Calculated properties

With HSE, we obtain for RuIn3 in P42/mnm (-0.8% uniaxial strain along [100]) a theoretical bandgap energy of 0.57 eV.